First-principles data

formula & symmetry & system & functional & remark & result \\
\hline
interstitial O$_{2}$ in amorphous InGaZnO_x (In:Ga:Zn = 3:1:1) & - & - & HSE06 & a learned potential made the glass; not checked against measurements, and a related check on crystals missed & standard deviation over sites beside voids of the transition level (0/-2) 0.20 eV; standard deviation over sites beside voids of the transition level (-1/-2) 0.27 eV \\
H2 adsorbed on Ir(211) precovered with 2.2 hfac per nm² & - & 1.82 nm² cell, hfac: hexafluoroacetylacetonate & rev-vdW-DF2 & it may split as it lands & H-H bond length within the adsorbate 0.76 Å \\
2H-AlN & - & substitutional Se on the N site (SeN), charge 0, spin 1/2, about Cs symmetry, nucleus: Al with 3 N at 1.88 to 1.89 Å, 1 Se at 2.36 Å and 2 Al at 2.62 to 2.64 Å, with the most spin & HSE06 & the isotropic part lacks core polarization & isotropic ²⁷Al hyperfine coupling a 261 MHz; axial ²⁷Al hyperfine coupling b (A∥ = a + 2b) 30.3 MHz \\
(111) surface of silicon with one H atop every top-layer Si atom & - & etch step Cl2(g) → Cl (on a further Si) + Cl (on a further Si), with the surface's Si-Si and Si-Si parted, and Si-H formed (the first reaction of Cl2 near the Si-Si back bond of (*Si)SiCl3; once the site has reacted with 2 HCl), surface unit cell of 1.15 nm² & RPBE//r2SCAN+rVV10 & not checked against measurements & adsorption energy before reaction (negative if bound) 0.15 eV; reaction energy (from the separated reactants to the product) -0.02 eV \\
AlAs & No. 216 & silicon on the arsenic sublattice at the As-core 90° Shockley partial dislocation, Burgers vector 1/6⟨112⟩, line along ⟨110⟩, glide plane (111), core structure: glide set, with the double-period reconstruction, one defect per 16.1 Å of line & r²SCAN & this method missed its lab check in Si; includes the potential of a charged line, which depends on the cell & binding energy to the dislocation (positive if they attract, Fermi level 0.78 eV above the valence band) 1.27 eV; binding energy to the dislocation (positive if they attract, Fermi level 1.18 eV above the valence band) 1.27 eV \\
amorphous Si$_{2}$N$_{2}$O terminated with 1.7 NH$_{2}$, 3.4 OH and 3.4 NH per nm² & - & surface N atom (bonded to H and 3 Si; donating an H bond to O; 2.0 Å below the adsorbate-free surface's top heavy atom) beside intact adsorbed HfI4, at a coverage of 0.85/nm² & r2SCAN+rVV10 & one small patch, and a learned potential made the glass; the surface is metastable, as it has a lower form; a bond of the surface opens & bond length N-H 1.04 Å; shortest bond length N-Si 1.83 Å; longest bond length N-Si 1.89 Å; hydrogen-bond length from H to its acceptor (donated to O) 1.88 Å \\
Ni(CH2CHCH2)Cp adsorbed on Ni/Si-terminated NiSi(111) precovered with 5.2 Cl per nm² & - & 1.16 nm² cell & r2SCAN+rVV10//rev-vdW-DF2 & the same calculation in rev-vdW-DF2 missed its lab check on clean surfaces; the search may have missed a lower arrangement of the layer; it binds differently on the clean surface & change in adsorption energy from the clean surface (positive if weaker) 1.42 eV \\
H diffusion in Rh toward the stepped (211) surface & - & most weakly bound atom of a 9.9 atoms/nm² H adlayer (7 per cell), the rest remaining adsorbed, from its most stable site at a depth of 2.15–4.3 Å to its most stable subsurface site within 2.15 Å of the surface & BEEF-vdW on rescaled rev-vdW-DF2 geometries & not checked against measurements & overall barrier (without zero-point energy) 0.33 eV \\
InP & No. 216 & selenium on the phosphorus sublattice at the P-core 30° Shockley partial dislocation, Burgers vector 1/6⟨112⟩, line along ⟨110⟩, glide plane (111), core structure: glide set, with its core atoms paired along the line, one defect per 16.7 Å of line & HSE06 on r2SCAN geometries & the same calculation in r2SCAN missed its lab check in Si; only the best place tried, as it's hardly bound or is repelled; includes the potential of a charged line, which depends on the cell & binding energy to the dislocation (positive if they attract, charge +1) -0.04 eV \\
wurtzite GaN co-doped with Ca (16.7% of cation sites) and Zr (16.7% of cation sites) & - & (0001)-oriented film at +2% epitaxial strain, biaxial, one Ga$_{32}$Ca$_{8}$Zr$_{8}$N$_{48}$ special quasirandom structure, uniform switching through the hexagonal layered (h-BN-type) phase & r²SCAN & not checked against measurements & switching barrier 250.3 meV per formula unit; energy of the reversed state relative to the start, with the dopants left in place -2.1 meV per formula unit; spontaneous polarization (half the charge switched along c) 103.1 μC/cm² \\
SiO$_{2}$(101) (α-cristobalite, 4.9 single silanols/nm²) & - & band of the wag of NH2 bonded to Hf (one mode per cell) at the reacting site after the step O-HfI3* + NH3 → O-HfI2(NH2)* + HI (earlier: HfI4 binds at O-H and loses I as HI), 1.6 nm² supercell & rev-vdW-DF2 & such values missed their lab check in r2SCAN+rVV10; the product may have lower forms; less sure, as it couples to atoms that were held & harmonic wavenumber 510 cm-1 \\
Au & No. 225 & freestanding [110]-oriented nanowire, 2.05 nm in diameter,, 55 atoms per unit cell & r²SCAN & - & share of the bulk's bonds lost in the ideal cut (bonds of up to 3.5 Å) 13 %; share of undercoordinated atoms in the ideal cut 42 % \\
polar orthorhombic HfO$_{2}$ & No. 29 & complex formed by substitutional C on the O site and substitutional Si on the Hf site (CO–SiHf), charge +4, at a 4-fold site of O, C1 symmetry, atom: the defect's C, with 2 O and 1 Si as neighbours & r²SCAN & - & single-atom (Einstein) wavenumber (stiffest axis, with all other atoms held) 1211 cm-1; single-atom (Einstein) wavenumber (middle axis, with all other atoms held) 1167 cm-1; single-atom (Einstein) wavenumber (softest axis, with all other atoms held) 595 cm-1 \\
In-Ga-O in the amorphous phase (In:Ga at. ratio 1:5) & - & Ga atom (bonded to 6 O at 1.94 to 2.15 Å), melt-quench model no. 7, without defects & LAK on r2SCAN geometries & such values missed their lab check; a learned potential made the glass & quadrupole coupling C_Q of ⁷¹Ga 10.6 MHz \\
TaTiN$_{2}$ & No. 141 & O bound to the N vacancy, O with 3 Ta, 3 Ti, 2 N neighbours, energy includes forming the N vacancy, reference states O$_{2}$ gas for the impurity and pure N for the removed atom & PBEsol on rescaled r2SCAN geometries & not checked against measurements; the real crystal is probably full of vacancies, unlike this ideal one & solution energy (without zero-point energy) -1.12 eV; solution energy (with zero-point energy from r2SCAN) -1.11 eV \\
ZrO$_{2}$:Sr (Pca2₁, 6.25% cation-site substitution, 3.12% of O sites vacant for charge balance) & - & epitaxially strained to the (111) plane of the polar phase at -2% biaxial strain, in its own lowest-energy orientation, single Zr$_{30}$Sr$_{2}$O$_{62}$ SQS & PBEsol & not checked against measurements & shortest edge of the pseudocubic cell 5.036 Å; middle edge of the pseudocubic cell 5.104 Å; longest edge of the pseudocubic cell 5.238 Å \\
Cl diffusion into the Al-terminated θ-CuAl$_{2}$(001) surface & - & 1.4 Cl atoms/nm², from the lowest-energy site within 2.15 Å below the surface to the lowest-energy site at a depth of 2.15–5 Å & rev-vdW-DF2 + harmonic transition-state theory & not checked against measurements & log10 of the rate constant in s⁻¹ (200 °C) 5.7; log10 of the rate constant in s⁻¹ (300 °C) 6.9; log10 of the rate constant in s⁻¹ (400 °C) 7.8 \\
diamond-cubic Ge & Fd-3m & O on Ge's site, charge -1, 1 unpaired electron, O relaxed off the site, like an interstitial beside a vacancy & PBEsol (partly with r2SCAN force constants) + T-matrix & not checked against measurements; leaves out scattering by the defect's spin or reorientation; from a small supercell, whose images affect the defect strongly; the host's gap nearly or wholly closes in this functional; rough, as an atom is too loosely held to be harmonic; the force constants are rough; sensitive to a small gap between the defect's levels & lowest resonant phonon-scattering frequency (sharp or broad, from the scattering phase shifts) 1.3 THz \\
4H-SiC & - & complex formed by substitutional Ti on the Si site and a Si vacancy defect (TiSi–VSi), lowest-energy configuration for each charge state & HSE06 & not checked against measurements & relaxation volume (charge -3, Fermi level at the valence band top) 8.5 Å³; relaxation volume (charge -3, Fermi level at the conduction band bottom) 7.4 Å³; slope of the formation energy with tensile biaxial strain in the (001) plane (charge -3, Fermi level at the valence band top) -230 meV/%; slope of the formation energy with tensile strain under uniaxial stress along [100] (charge -3, Fermi level at the valence band top, minimum over orientations) -113 meV/%; slope of the formation energy with tensile strain under uniaxial stress along [100] (charge -3, Fermi level at the valence band top, maximum over orientations) -73 meV/% \\
surface reaction Ti(CH$_{3}$CH(CH$_{2}$)O)(ads) → Ti(ads) + CH$_{3}$CH(CH$_{2}$)O(ads) on Ti$_{5}$Si$_{3}$(0001), Si/Ti-terminated & - & - & rev-vdW-DF2 & the barrier may be too low, as DFT didn't follow the whole path & Ti-O distance in the transition state (breaking bond) 3.41 Å; magnitude of the transition state's imaginary frequency (rigid slab) 47 cm-1; net Bader charge on the adsorbate in the transition state -0.24 e; zero-point correction to the forward barrier -0.03 eV \\
In-Ga-O in the amorphous phase (In:Ga at. ratio 3:1) & - & O atom (neighbours Ga at 1.85 Å (which has 4 O), In at 2.16 Å (5 O), In at 2.24 Å (3 O); 3.08 Å from the defect) at an O vacancy (charge 0; the missing O was bonded to 3 In; nearest metals In at 1.6 Å, In at 2.2 Å, In at 2.6 Å, In at 2.8 Å and Ga at 3.0 Å) & LAK ΔSCF on r2SCAN geometries & not checked against measurements; a learned potential made the glass & core-level O 1s binding-energy shift (relative to its element's mean in the defect-free film) 0.18 eV \\
amorphous Ga-Zn oxide (Ga:Zn = 1:2) & - & O atom (neighbours Ga at 1.89 Å (which has 4 O), Ga at 1.90 Å (4 O), Zn at 2.07 Å (4 O)), defect-free, quenched sample 7, 1 eV broadening, energy scale calibrated to ZnO's measured peak & r2SCAN with half a core hole & not checked against measurements; a learned potential made the glass & peak cross-section of the O K-edge absorption (1st of 4 peaks) 1.11 Mb; peak cross-section of the O K-edge absorption (2nd of 4 peaks) 1.37 Mb; peak cross-section of the O K-edge absorption (3rd of 4 peaks) 0.85 Mb; peak cross-section of the O K-edge absorption (4th of 4 peaks) 0.50 Mb \\
a single Hf adatom at a close-packed step of Ag(100) & - & - & PBEsol & the same calculation in r2SCAN+rVV10 missed its lab check on metal adatoms; the adatom is metastable, as it's lower once it enters or rearranges the surface & adsorption energy at the step's foot, from the free atom (negative if bound) -4.917 eV \\
amorphous In-Ga-Zn oxide (In:Ga:Zn = 2:1:2) & - & O atom (bonded to 3 In and 1 Ga; 2.82 Å from the defect) at interstitial H (charge -1; as a hydroxyl; nearest metals In at 2.6 Å, In at 2.6 Å, Zn at 2.8 Å, In at 2.9 Å and Zn at 3.1 Å) & r²SCAN & not checked against measurements; a learned potential made the glass; it may ionize in a larger cell; metals trap two of the electrons, and in HSE06 such forms are almost never as stable as charge +1; without the cell's charged background, about 0.2 eV higher per unit of positive charge; with the core hole its sign may differ & initial-state O 1s binding-energy shift (relative to its element's mean in the defect-free film) -0.39 eV; initial-state O 1s binding-energy shift (relative to the same atom without the defect) -0.44 eV \\